Simulation summary

Q: What does r2SCAN meta-GGA give for a freestanding sheet of InAgI4 in #10 (2-layer)?
A: The IP is 5.80 eV.

Q: What does revTPSS give for a freestanding sheet of P-AuBr (2-layer)?
A: The IP is 5.29 eV.